Computed values

orthorhombic Ba2SrAg in Pnma, No. 62, (010) facet, 11.1 Å thick film | HSEsol | theoretical bandgap: 0.00 eV